When a surface F atom (bonded to Hf; 0.5 Å below the adsorbate-free surface's top heavy atom) beside intact adsorbed MoF6 on fluorinated monoclinic HfO2(-111), with 18.3 F per nm² (coverage 0.76 per nm²) is calculated with HSE06 ΔSCF on r²SCAN+rVV10 geometries (remark: its lab check passed, but had no case like this; the surface is metastable, as it has a lower form; a bond of the surface opens), the F 1s binding energy (referenced to the vacuum level of the adsorbate-free surface, calibrated to one measured line) is 691.19 eV.